[rev-vdW-DF2] Hf(HN(CH3)2)(N(CH3)2)2(NH2) adsorbed on Hf/N-terminated HfN(100) (remark: this method missed its lab check; the program warned about an electronic state): formation energy relative to Hf(s), CH4(g), NH3(g) and H2(g) = 0.56 eV
[rev-vdW-DF2] cyclic CH(SiCl)CHCHCHCH adsorbed on the Si-terminated TiSi(210) surface (lattice parameters b < c < a) (remark: this method missed its lab check): ΔE_form (ref. HCl(g), SiH4(g), CH4(g), H2(g)) = 3.62 eV
[r2SCAN+rVV10//rev-vdW-DF2] Pt(PF3)2 adsorbate on PtSi(011) with Si termination, indexed with axes b < a < c (remark: the same calculation in rev-vdW-DF2 missed its lab check): formation energy relative to Pt(s), HF(g), PH3(g) and H2(g) = -6.05 eV
[RPBE//rev-vdW-DF2] CHCHCHC on Pt(111) (remark: the same calculation in rev-vdW-DF2 missed its lab check): formation energy ΔEf with respect to gaseous CH4 and H2 = 5.52 eV
[optB88-vdW//rev-vdW-DF2] CH3O/C54-TiSi2(111) (Si-terminated) (remark: the same calculation in rev-vdW-DF2 missed its lab check): formation energy (gas-phase references: CH4, H2O, H2) = 0.04 eV
[RPBE//rev-vdW-DF2] CH2CH on Mo(110) with 8.0 preadsorbed O atoms per nm², lateral cell area: 1.12 nm² (remark: the same calculation in rev-vdW-DF2 missed its lab check on clean surfaces; the layer rearranges into a higher form than its reference, and a lower one may exist): formation energy ΔEf with respect to gaseous CH4 and H2 = 2.59 eV
[HSE06 (relaxed in HSE06)] self-trapped holes (a peroxide at charge +2) in amorphous In-Ga-Zn oxide (In:Ga:Zn = 2:1:1), on atoms within a few Å of an O site at the top of the valence band, originally bonded to Zn at 1.98 Å, In at 2.15 Å, In at 2.17 Å, In at 2.32 Å, Fermi level at the conduction band minimum, against the perfect film (remark: a learned potential made the glass; not checked against measurements, and a related check on crystals missed; one site in one model): formation energy in charge state +2 = 2.28 eV
[HSE] interstitial O in amorphous In-Zn-O with an In/Zn atomic ratio of 2/1, at a site where it rests at charge 0 as a peroxide ion, with O bonded to Zn at 1.96 Å, In at 2.20 Å, In at 2.56 Å, and O bonded to Zn at 2.03 Å, In at 2.23 Å, Fermi level at the conduction band minimum, against ½O2 (remark: a learned potential made the glass; not checked against measurements, and a related check on crystals missed; a single hole may be bound too weakly; one site in one model): formation energy in charge state -1 = 0.38 eV
[rev-vdW-DF2] atomic Ni adsorbed on Al/Ni-terminated NiAl(110) (remark: this method missed its lab check): ΔE_form vs. Ni(s) = 0.96 eV
[optB88-vdW//rev-vdW-DF2] SiHCl on Co(0001) (remark: the same calculation in rev-vdW-DF2 missed its lab check; some starts fell apart, so it may be short-lived): formation energy (gas-phase references: SiH4, HCl, H2) = -1.89 eV
[HSE06 (relaxed in HSE06)] N_O in amorphous In-Ga-Zn-O (In:Ga:Zn = 3:2:1), O site, original bond lengths 1.84 Å (Ga), 2.08 Å (In), 2.11 Å (In), Fermi energy at the CBM, relative to ½N2 and ½O2 (remark: a learned potential made the glass; not checked against measurements, and a related check on crystals missed; one site in one model): formation energy in charge state +1 = 5.15 eV, formation energy in charge state 0 = 4.61 eV, formation energy in charge state -1 = 4.36 eV
[HSE] Cl_O defect in a-In-Zn-O (In/Zn = 5/1), mean over sites, EF = E_CBM, vs. ½Cl2 and ½O2 (remark: a learned potential made the glass; not checked against measurements; some sites trap no further electrons): formation energy in charge state +1 = 0.85 eV
[HSE] interstitial H near the interfaces of SiO2 on 4H-SiC(0001) and (000-1), 1.6 Å into the amorphous SiO2 from interface 1, the Si face, (0001), of 4H-SiC against SiO2, bonded to 1 O at charge +1, bonded to 1 Si at charge -1, Fermi level at the VBM of 4H-SiC, against H2 molecules (remark: one site in one model; the H stays a proton, with its electrons on the stack's own atoms; not checked against measurements): defect formation energy in charge state 0 = 2.28 eV
[HSE] interstitial O in amorphous InGaZnO4 (cooled at 270 K/ps), at a site where it rests at charge 0 as a peroxide ion, with O bonded to Zn at 2.02 Å, Ga at 2.06 Å, and O bonded to Ga at 1.98 Å, Zn at 2.03 Å, Fermi level at the conduction band minimum, against ½O2 (remark: a learned potential made the glass; not checked against measurements, and a related check on crystals missed; one site in one model; includes a lasting rearrangement of the glass): formation energy in charge state 0 = 0.54 eV, formation energy in charge state -2 = -1.89 eV
[RPBE//rev-vdW-DF2] Ru(CH2C(CH)CH2)(CO)3 adsorbed on Ru(10-15) (remark: the same calculation in rev-vdW-DF2 missed its lab check; some starts fell apart, so it may be short-lived): formation energy relative to Ru(s), CH4(g), H2O(g) and H2(g) = 8.40 eV
[rev-vdW-DF2] CH2C adsorbed on Si-terminated ZrSi2(021) (axes c < a < b) (remark: this method missed its lab check): formation energy ΔEf with respect to gaseous CH4 and H2 = 2.18 eV
[r²SCAN] F_O defect in a-Ga-Zn-O (Ga/Zn = 2/1), relative to half a molecule each of F2 and O2, electron chemical potential at the CBM, O site originally bonded to Ga at 1.85, 1.90 and 1.90 Å (remark: a learned potential made the glass; not checked against measurements; one site in one model): formation energy in charge state +1 = -0.12 eV, formation energy in charge state -1 = 0.49 eV
[rev-vdW-DF2] RuHCl(CO)3 surface species on a RuAl(100) slab with aluminum termination (remark: this method missed its lab check; some starts fell apart, so it may be short-lived): E_form (ref. Ru(s), CH4(g), H2O(g), HCl(g), H2(g)) = 2.63 eV
[r²SCAN] F_O defect in a-Ga-Zn-O (Ga/Zn = 1/2), EF = EC, relative to ½F2 and ½O2, O site with Zn neighbors at 1.96, 1.97, 1.99 and 2.00 Å in the pristine host (remark: a learned potential made the glass; not checked against measurements; one site in one model): formation energy in charge state +1 = -0.70 eV, formation energy in charge state -1 = 0.57 eV
[r²SCAN] N on O's site in amorphous In-Ga-Zn oxide (In:Ga:Zn = 4:2:3), mean over sites, Fermi level at the conduction band minimum, against ½N2 and ½O2 (remark: a learned potential made the glass; not checked against measurements, and a related check on crystals missed; a single hole may be bound too weakly): formation energy in charge state 0 = 4.60 eV
[HISS] an interstitial O2 molecule in amorphous In-Ga-Zn oxide (In:Ga:Zn = 3:1:2), at a site beside a void where it rests at charge 0 as a triplet O2 molecule, with O bonded to Zn at 2.45 Å, and O bonded to no metal, Fermi level at the conduction band minimum, against O2 gas (remark: a learned potential made the glass; not checked against measurements, and a related check on crystals missed; without dispersion; one site in one model; includes a lasting rearrangement of the glass): formation energy in charge state -1 = 0.58 eV
[optB88-vdW//rev-vdW-DF2] NH2 on Rh(211) (remark: the same calculation in rev-vdW-DF2 missed its lab check): formation energy ΔEf with respect to gaseous NH3 and H2 = -1.00 eV
[optB88-vdW//rev-vdW-DF2] CHC surface species on an Al3Ta(110) slab with aluminum termination (remark: the same calculation in rev-vdW-DF2 missed its lab check): formation energy ΔEf with respect to gaseous CH4 and H2 = 3.22 eV
[optB88-vdW//rev-vdW-DF2] Co(cyclo[CCHCHCHCH]) adsorbed on Co/Si-terminated CoSi(100) precovered with 15.4 Si per nm², lateral cell area: 1.17 nm² (remark: the same calculation in rev-vdW-DF2 missed its lab check on clean surfaces; the surface itself rearranges): formation energy referenced to solid Co and gas-phase CH4 and H2 = 4.46 eV, change in E_ads with respect to the pristine surface (positive = less strongly bound) = -0.70 eV
[rev-vdW-DF2] Al(C2H5)(MeCp) adsorbed on Al/Sc-terminated Al3Sc(111) (remark: this method missed its lab check): formation energy referenced to solid Al and gas-phase CH4 and H2 = 6.46 eV
[optB88-vdW//rev-vdW-DF2] CH3N adsorbed on the Al/Rh-terminated RhAl(110) surface (remark: the same calculation in rev-vdW-DF2 missed its lab check): formation energy (gas-phase references: CH4, NH3, H2) = 0.55 eV
[RPBE//rev-vdW-DF2] IrF on Ir(111) (remark: the same calculation in rev-vdW-DF2 missed its lab check): formation energy referenced to solid Ir and gas-phase HF and H2 = 0.70 eV
[r²SCAN] (O2)_i in a-In2O3, next to a cavity, relaxed structure at charge 0: triplet O2 bound to In through one O at 2.50 Å, second O not metal-bound, EF at CBM, vs. O2(g) (remark: a learned potential made the glass; not checked against measurements, and a related check on crystals missed; without dispersion; one site in one model; in a larger cell the conduction band may take its electrons; includes a lasting rearrangement of the glass): formation energy in charge state -2 = 0.13 eV
[RPBE//rev-vdW-DF2] Al(CH3)2Cl2 adsorbed at the Al-terminated γ-TiAl(110) surface (remark: the same calculation in rev-vdW-DF2 missed its lab check; some starts fell apart, so it may be short-lived): formation energy relative to Al(s), CH4(g), HCl(g) and H2(g) = -1.49 eV
[HSE] O interstitial near the amorphous HfO2/amorphous SiO2 interface, 2.2 Å into the amorphous SiO2 from interface 2, bonded to 1 O + 1 Si at charge 0, bonded to 1 Hf + 1 Si at charge -2, Fermi level at the VBM of amorphous HfO2, against O2 molecules (remark: one site in one model; not checked against measurements): defect formation energy in charge state 0 = 1.05 eV
[r²SCAN] N on O's site in amorphous In-Ga oxide (In:Ga = 3:1), mean over sites, Fermi level at the conduction band minimum, against ½N2 and ½O2 (remark: a learned potential made the glass; not checked against measurements, and a related check on crystals missed): formation energy in charge state +1 = 5.00 eV, formation energy in charge state -1 = 4.32 eV
[HSE] self-trapped holes (a peroxide at charge +2) in amorphous In-Ga oxide (In:Ga = 2:1), on atoms within a few Å of an O site at the top of the valence band, originally bonded to In at 2.06 Å, In at 2.10 Å, In at 2.28 Å, Fermi level at the conduction band minimum, against the perfect film (remark: a learned potential made the glass; not checked against measurements, and a related check on crystals missed; one site in one model): formation energy in charge state +2 = 2.65 eV